First-principles data

InGaNAs (P3m1), +1% (11-20) biaxial strain, out-of-plane dimension fixed / PBEsol / near-Fermi-level density of states (DOS, window half-width ≈ 0.2 eV) 0.114 states/eV per atom / total energy per atom referenced to zero strain 1.923 meV per atom / mean in-plane stress σ∥ (positive = tensile) 2.003 GPa
antiperovskite Fe3RhN, biaxially strained by -0.5% in the (001) plane / PBE (remark: doubtful) / near-Fermi-level density of states (DOS, window half-width ≈ 0.2 eV) 0.802 states/eV per atom / spin polarisation near the Fermi level -50.28 %
TaMoC2 (R-3m) / RPBE / near-Fermi-level density of states (DOS, window half-width ≈ 0.2 eV) 0.438 states/eV per atom / Fermi velocity averaged over the Fermi surface 5.842 10⁵ m/s
RuWO5 (Amm2), +1.12% shear strain between [010] and [001] / PBEsol / near-Fermi-level density of states (DOS, window half-width ≈ 0.2 eV) 0.245 states/eV per atom / total energy per atom referenced to zero strain 0.155 meV per atom / shear stress 0.339 GPa
YAuAl (F-43m) / PBEsol / near-Fermi-level density of states (DOS, window half-width ≈ 0.2 eV) 1.476 states/eV per atom / Fermi velocity averaged over the Fermi surface 2.001 10⁵ m/s
AgIn (P-3m1) / PBE (remark: doubtful: the k-mesh, or the interpolation on it, may be too coarse) / near-Fermi-level density of states (DOS, window half-width ≈ 0.2 eV) 0.312 states/eV per atom / Fermi velocity averaged over the Fermi surface 9.610 10⁵ m/s
Co3Pd3In2Bi2 (Pmm2), +2% biaxial strain in the (010) plane / PBEsol / near-Fermi-level density of states (DOS, window half-width ≈ 0.2 eV) 0.811 states/eV per atom / spin polarisation near the Fermi level -27.19 % / maximum spin magnetic moment on a single atom 1.387 Bohr magnetons / total energy per atom referenced to zero strain 11.10 meV per atom / mean in-plane stress σ∥ (positive = tensile) 4.803 GPa
NbW2TaSi5 (Cm) / SCAN / near-Fermi-level density of states (DOS, window half-width ≈ 0.2 eV) 0.343 states/eV per atom
MgZn2 (Fd-3m), using the MgCu2 cell parameters / PBEsol / near-Fermi-level density of states (DOS, window half-width ≈ 0.2 eV) 0.194 states/eV per atom
RuNi2Si6 (P-3m1) / LAK / near-Fermi-level density of states (DOS, window half-width ≈ 0.2 eV) 0.240 states/eV per atom
TiPtNi2Si4 (Pm), pressure: 15 GPa / LDA (remark: doubtful: the average over energy may be far from the value at the Fermi level itself, and can even change the other way) / near-Fermi-level density of states (DOS, window half-width ≈ 0.2 eV) 0.510 states/eV per atom
TiTlAlAs2 (P-4m2) / WC / near-Fermi-level density of states (DOS, window half-width ≈ 0.2 eV) 0.714 states/eV per atom
ReSTe (P63mc), using the WSTe cell parameters / rev-vdW-DF2 / near-Fermi-level density of states (DOS, window half-width ≈ 0.2 eV) 0.791 states/eV per atom
GaSbAs2 (R3m) / PBE / near-Fermi-level density of states (DOS, window half-width ≈ 0.2 eV) 0.209 states/eV per atom / Fermi velocity averaged over the Fermi surface 7.017 10⁵ m/s
In2Al2N3Sb (P3m1), at 1 GPa / LDA / near-Fermi-level density of states (DOS, window half-width ≈ 0.2 eV) 0.152 states/eV per atom
LiPt3 (Pm-3m) / PBE / near-Fermi-level density of states (DOS, window half-width ≈ 0.2 eV) 0.573 states/eV per atom / Fermi velocity averaged over the Fermi surface 5.223 10⁵ m/s
fluorite-type PtGa2 (Fm-3m) / SCAN / near-Fermi-level density of states (DOS, window half-width ≈ 0.2 eV) 0.351 states/eV per atom / Fermi velocity averaged over the Fermi surface 11.27 10⁵ m/s
MnFeO2 (I41/amd) / AM05 / near-Fermi-level density of states (DOS, window half-width ≈ 0.2 eV) 0.723 states/eV per atom / spin polarisation near the Fermi level -45.87 % / maximum spin magnetic moment on a single atom 4.215 Bohr magnetons
FeCoNi (Pmm2) / r²SCAN / near-Fermi-level density of states (DOS, window half-width ≈ 0.2 eV) 0.554 states/eV per atom / spin polarisation near the Fermi level -51.97 % / maximum spin magnetic moment on a single atom 2.915 Bohr magnetons
rhodium silicide (RhSi) (P21/c), biaxially strained by -0.5% in the (100) plane / vdW-DF-cx (remark: doubtful) / near-Fermi-level density of states (DOS, window half-width ≈ 0.2 eV) 0.089 states/eV per atom
ordered Mg0.5Cd0.5Te (R-3m) / PBEsol (remark: doubtful) / near-Fermi-level density of states (DOS, window half-width ≈ 0.2 eV) 0.203 states/eV per atom
LiGaNb2O6 (Pmm2), at 8 GPa / PBEsol / near-Fermi-level density of states (DOS, window half-width ≈ 0.2 eV) 0.367 states/eV per atom
ordered Ru2Ge0.5Si0.5 (P-6m2) / PBEsol / near-Fermi-level density of states (DOS, window half-width ≈ 0.2 eV) 1.322 states/eV per atom / spin polarisation near the Fermi level -30.67 % / maximum spin magnetic moment on a single atom 0.626 Bohr magnetons
NbTa5IrPt (Pmm2), +2% (100) biaxial strain, out-of-plane dimension fixed / PBE / near-Fermi-level density of states (DOS, window half-width ≈ 0.2 eV) 0.759 states/eV per atom / total energy per atom referenced to zero strain 23.01 meV per atom / mean in-plane stress σ∥ (positive = tensile) 10.27 GPa
HfTi2TaSi4 (Pmmm) / r²SCAN / near-Fermi-level density of states (DOS, window half-width ≈ 0.2 eV) 0.529 states/eV per atom
ZrTaC2 (Pmmm) / PBE / near-Fermi-level density of states (DOS, window half-width ≈ 0.2 eV) 0.424 states/eV per atom
InNaO (P4/mmm), biaxially strained by +1.2% in the (001) plane / PBE+rVV10L / near-Fermi-level density of states (DOS, window half-width ≈ 0.2 eV) 0.224 states/eV per atom / Fermi velocity averaged over the Fermi surface 5.371 10⁵ m/s / total energy per atom referenced to zero strain 1.160 meV per atom / mean in-plane stress σ∥ (positive = tensile) 1.007 GPa
2H-silver, relaxed from hcp / PW91 / near-Fermi-level density of states (DOS, window half-width ≈ 0.2 eV) 0.282 states/eV per atom / Fermi velocity averaged over the Fermi surface 13.53 10⁵ m/s / energy relative to the face-centred cubic (fcc) structure 4.47 meV per atom
Mg3Al (Pm-3m) / PBEsol / near-Fermi-level density of states (DOS, window half-width ≈ 0.2 eV) 0.410 states/eV per atom / Fermi velocity averaged over the Fermi surface 10.09 10⁵ m/s
MoN (I4/mmm) / PBE+D3(BJ) / near-Fermi-level density of states (DOS, window half-width ≈ 0.2 eV) 0.459 states/eV per atom / Fermi velocity averaged over the Fermi surface 4.853 10⁵ m/s / ΔE relative to the NiAs-type structure 322.9 meV per atom
Co6AgNi (P-6m2) / LDA / near-Fermi-level density of states (DOS, window half-width ≈ 0.2 eV) 0.877 states/eV per atom / spin polarisation near the Fermi level -65.10 % / maximum spin magnetic moment on a single atom 1.691 Bohr magnetons
PtCu2Al3 (Fmm2) / r²SCAN / near-Fermi-level density of states (DOS, window half-width ≈ 0.2 eV) 0.330 states/eV per atom